{"compound": "P63/mmc Sr(10-10) on Pmn21 Te2SO7(010)", "method": "r2SCAN+rVV10", "remark": "this method failed a lab check: work of separation", "ideal work of separation [J/m2]": 3.37}